DFT results

crystal  case  method  remark  result
a free-standing (101) film of 8 cation layers cut from polar orthorhombic (Pca21) ZrO2  polar axis c, with 1 × (O²⁻ added on the positive face and O²⁻ taken off on the negative face) per 37 Å² cell  one-shot HSE06 on r2SCAN+rVV10 orbitals and geometries  not checked against measurements; includes the effect of the field from its faces' net charge  surface excess energy per unit area relative to the parent crystal, averaged over both sides 1.702 J/m2; relative energy with the bulk monoclinic (P21/c) phase set to zero 554.8 meV per cation; energy change relative to the bare film per pair of surface charges added (negative = favorable) -0.361 eV
a free-standing (011) film of 8 cation layers cut from polar orthorhombic (Pca21) Hf0.5Zr0.5O2  polar axis c, Hf and Zr in alternate planes, with 1 HCl taken up on each face per 37 Å² cell  PBEsol on r2SCAN+rVV10 geometries  not checked against measurements; includes the effect of the field from its faces' net charge; it may have no barrier to the lower form; only metastable  slab energy in excess of the bulk crystal and free HCl at 0 K, divided by the total area of both surfaces 0.800 J/m2; E_form from bulk monoclinic P21/c and free molecular HCl at 0 K 289.1 meV per cation
a free-standing (111) film of 2 cation layers cut from rhombohedral (R3) HfO2  indexed on a 5.1 × 5.1 × 5.1 Å cell, bare, faces named by its polarization as cut  LDA on r2SCAN+rVV10 geometries  not checked against measurements; the film left that phase as it relaxed, and what it became depends on the search  surface excess energy per unit area relative to the parent crystal, averaged over both sides 1.241 J/m2; relative energy with the bulk monoclinic (P21/c) phase set to zero 1035.6 meV per cation; vacuum level difference between the polar faces (positive minus negative) 0.00 eV